Crystal  Symmetry  System  Theory  Remark  Result
Ru  #194  freestanding 1.76 nm (11-20) film, 13 ML thick  r2SCAN  not checked against measurements; magnetic here, unlike the bulk, perhaps spuriously  formation energy per atom relative to the parent bulk crystal at 0 K 0.342 eV per atom; energy relative to bulk, normalised to the nominal surface area (T = 0 K) 3.56 J m⁻²
NiSi  #62  freestanding 0.51 nm (100) film, 8 atomic planes, both surfaces ending in Si 0.87 Å above the adjacent Ni plane as cut  r2SCAN  not checked against measurements  formation energy per atom relative to the parent bulk crystal at 0 K 0.669 eV per atom; energy relative to bulk, normalised to the nominal surface area (T = 0 K) 2.31 J m⁻²
Al3Sc  Pm-3m  free-standing 1.88 nm thick (110) film, 13 atomic layers, both faces Al-terminated  RPBE on rescaled r2SCAN geometries  not checked against measurements  energy per atom relative to the bulk crystal at 0 K (excess atoms referenced to Al metal) 0.133 eV per atom; excess energy normalised by nominal surface area (T = 0 K, extra atoms referred to aluminum metal) 1.14 J m⁻²
Ir  #225  freestanding 0.77 nm (100) film, 4 ML thick  PBEsol on rescaled r2SCAN geometries  not checked against measurements  formation energy per atom relative to the parent bulk crystal at 0 K 0.773 eV per atom; energy relative to bulk, normalised to the nominal surface area (T = 0 K) 3.37 J m⁻²
Cu  Fm-3m  free-standing 1.68 nm diameter [100] nanowire, 69 atoms per repeat  PBEsol on rescaled r2SCAN geometries  not checked against measurements  formation energy per atom relative to the parent bulk crystal at 0 K 0.330 eV per atom; energy relative to bulk, normalised to the nominal surface area (T = 0 K) 1.95 J m⁻²
Mo  Im-3m  free-standing 0.86 nm diameter [111] nanowire, 10 atoms per repeat  PBEsol on rescaled r2SCAN geometries  not checked against measurements  formation energy per atom relative to the parent bulk crystal at 0 K 1.545 eV per atom; energy relative to bulk, normalised to the nominal surface area (T = 0 K) 3.43 J m⁻²
MoP  P-6m2  free-standing 1.12 nm thick (10-10) film, 8 atomic layers, unlike faces with the top one P-terminated  r2SCAN  not checked against measurements  formation energy per atom relative to the parent bulk crystal at 0 K 0.366 eV per atom; energy relative to bulk, normalised to the nominal surface area (T = 0 K) 2.28 J m⁻²
Mo3Si  #223  unsupported Ø 0.42 nm nanowire with [111] axial orientation, made, modeled as a periodic Mo6Si2 cell of 8 atoms  r2SCAN  not checked against measurements; partly reconstructed from the ideal cut  formation energy per atom relative to the parent bulk crystal at 0 K 2.424 eV per atom; energy relative to bulk, normalised to the nominal surface area (T = 0 K) 2.79 J m⁻²